ZrVPt2Se8 (P2/m) was studied in GAM, where its total magnetic moment per atom equals 0.10 μB/atom. Co7 Zr1 (P-6m2) was studied in PBEsol+SOC, where its total magnetic moment per atom equals 1.05 μB/atom. Nb1 Pt6 V1 (P4/mmm) was studied in DFT-r2SCAN, where its total magnetic moment per atom equals 0.27 μB/atom. Within DFT-PBEsol, Cd1 Ce1 Zn1 (P6_3/mmc) is found to have a total magnetic moment per atom of 0.29 μB/atom. Within r2SCAN+SOC, Fe2 Ge1 La1 (P6_3/mmc) is found to have a total magnetic moment per atom of 1.09 μB/atom. As2 La2 Mn1 S2 Zn1 (P-4m2) (biaxial ε∥ = +0.5%, (100) plane) was studied in DFT-r2SCAN, where its total magnetic moment per atom equals 0.00 μB/atom. Ga1 Mn6 Sn5 Zr1 (P-6m2) (in the unit cell of ZrMn6GaPb5) was studied in HSE12s, where its total magnetic moment per atom equals 1.88 μB/atom. Y3TiAl2O9 (P-3m1) (on the lattice of La3TiAl2O9) was studied in DFT-r2SCAN, where its total magnetic moment per atom equals 0.05 μB/atom. Within DFT-PBEsol, Sr4Cr2C (I41/amd) (remark: not the ground state) is found to have a total magnetic moment per atom of 1.51 μB/atom. Within DFT-PBEsol, Cs3 Fe1 Se4 (I4/mmm) (remark: not the ground state) is found to have a total magnetic moment per atom of 0.47 μB/atom. Fe4 Ge1 Hf1 Zn2 (P4/mmm) was studied in DFT (LDA), where its total magnetic moment per atom equals 0.56 μB/atom. Al2 Co4 Cr1 Ni1 (R-3m) was studied in HSE12, where its total magnetic moment per atom equals 1.18 μB/atom. gadolinium vanadate (I4_1/amd) was studied in DD-RSH-CAM, where its total magnetic moment per atom equals 1.17 μB/atom. Cr1 Cs1 Te2 (R3m) (biaxial ε∥ = +1%, (0001) plane) was studied in WC, where its total magnetic moment per atom equals 0.75 μB/atom. Cu3 Mn1 Zn4 (P4/mmm) (biaxial ε∥ = +1.5%, (100) plane) was studied in DFT-PBEsol, where its total magnetic moment per atom equals 0.33 μB/atom. Within DFT-HSE06, Al3 Co2 Fe7 (C2/m) is found to have a total magnetic moment per atom of 1.78 μB/atom. Within r2SCAN+D3(BJ), S1 Se1 V1 (Cm) (FM) is found to have a total magnetic moment per atom of 0.33 μB/atom. Within PBEsol+U, C2 Pt1 Tb1 (Amm2) is found to have a total magnetic moment per atom of 1.54 μB/atom. Within DFT-r2SCAN, Mn1 P1 Sr1 (P4/nmm) (P = 4.5 GPa) is found to have a total magnetic moment per atom of 0.65 μB/atom. Within r2SCAN+rVV10, In2CoAu3Sn3 (P3m1) (remark: not the ground state) is found to have a total magnetic moment per atom of 0.24 μB/atom. Within DFT-PBEsol, gadolinium oxyfluoride (Cmme) is found to have a total magnetic moment per atom of 0.00 μB/atom. Within DFT-r2SCAN, Co1 P2 U1 (P4/nmm) (+2% strain applied along the [001] axis) is found to have a total magnetic moment per atom of 0.65 μB/atom. Within DFT-PBEsol, Lu4Sc2IrO12 (P1) is found to have a total magnetic moment per atom of 0.16 μB/atom. Within DFT-r2SCAN, Cu1 Fe1 Ni2 Pt1 (Pm) (Pm ordering, 47% unlike pairs) is found to have a total magnetic moment per atom of 0.90 μB/atom. C4 Hf2 Ta1 V3 (P-3m1) was studied in mBEEF, where its total magnetic moment per atom equals 0.28 μB/atom. Within DFT-PBEsol, Fe6 Pd1 Pt1 (Fm-3m) (uniaxial ε_[001] = +1.5%, ε⊥ = 0) is found to have a total magnetic moment per atom of 2.07 μB/atom. Within r2SCAN+rVV10, molybdenum tetrabromide (C2/m) (uniaxial ε_[001] = +1.6%, ε⊥ = 0) is found to have a total magnetic moment per atom of 0.20 μB/atom. Within DFT-r2SCAN, Mn2PdFe9 (P4/mmm) is found to have a total magnetic moment per atom of 2.26 μB/atom. Within DFT-r2SCAN, B1 Fe2 Ni1 (I-4) (uniaxial ε_[100] = +4.5%, ε⊥ = 0) is found to have a total magnetic moment per atom of 1.43 μB/atom. Within optB88-vdW+SOC, Ga4 Mn3 Pd1 Y2 (P-4m2) is found to have a total magnetic moment per atom of 0.96 μB/atom. B2 Cr1 Ga1 O6 (R-3) (magnetic moments in a 120° spiral) was studied in DFT (LDA), where its total magnetic moment per atom equals 0.00 μB/atom. Ba2 Eu1 Sb2 (P-3m1) was studied in HSE06+SOC, where its total magnetic moment per atom equals 1.39 μB/atom.